Task: estimate the DFT (PBEsol) result for the (100) IrPZr surface (space group Pnma) (13.0 Å film).
Answer: γ_surf 2.69 J/m2

Task: estimate the HSE12s result for the (11-20) ordered Zr0.5Ti0.5B2 surface (space group P6/mmm) (4.6 Å film) (remark: doubtful: it includes the strain energy of another functional's geometry).
Answer: γ_surf 3.93 J/m2